First-principles data

| Compound | Space group | Functional | Result |
|---|---|---|---|
| triclinic strontium ruthenium oxide (Sr2Ru7O18) | P-1 | DFT (r2SCAN) | mean net atomic charge of Sr from Bader analysis 1.70 e; mean net atomic charge of Ru from Bader analysis 2.01 e; mean net atomic charge of O from Bader analysis -0.97 e |
| NaLi3GeO4 | I41/a | DFT (r2SCAN) | mean net atomic charge of Na from Bader analysis 0.88 e; mean net atomic charge of Li from Bader analysis 0.89 e; mean net atomic charge of Ge from Bader analysis 2.37 e; mean net atomic charge of O from Bader analysis -1.48 e |
| monoclinic Ca-Pd-Ga compound Ca8PdGa2 | C2/m | DFT (r2SCAN) | mean net atomic charge of Ca from Bader analysis 1.17 e; mean net atomic charge of Pd from Bader analysis -3.37 e; mean net atomic charge of Ga from Bader analysis -2.98 e |
| monoclinic hafnium iodide (HfI4) | C2/c | r2SCAN+rVV10 | mean net atomic charge of Hf from Bader analysis 2.04 e; mean net atomic charge of I from Bader analysis -0.51 e |